DFT results

Formula; Space group; Case; Theory; Workfunction [eV]
Hf4Fe; I4/m; (100) surface, 11.5 Å film; DFT-LDA; 3.88
hexagonal Ni4Zr3Si2; P-62m; (10-10) surface plane, 16.3 Å film; r2SCAN meta-GGA; 3.79
trigonal BiIn5Ag2Ni2; P3m1; (11-20) surface plane, 4.5 Å film; GGA-PBEsol; 4.07
cubic Tl3Eu; Pm-3m; (111) surface plane, 8.2 Å film; EV93; 2.86